When AsB2P in P3m1, trigonal (1/1 superlattice) is calculated with DFT-r2SCAN, the mean κ_lat (T = 300 K) is 342.8 W/m-K, the κ_ph(300 K) perpendicular to the c axis is 402.3 W/m-K, the phonon thermal conductivity along the c-axis at 300 K is 223.7 W/m-K and the orientation-averaged phonon thermal conductivity at 300 K for isotopically pure material is 363.9 W/m-K.
We ran DFT-r2SCAN on GaTi2Zn3 in Pmm2, orthorhombic and found that its density of states within about 0.2 eV of the Fermi energy is 0.539 states/eV per atom, its intraband plasma frequency ω_p (isotropic average) is 3.041 eV and its bulk resistivity × MFP, directional mean is 17.36 10⁻¹⁶ Ω m².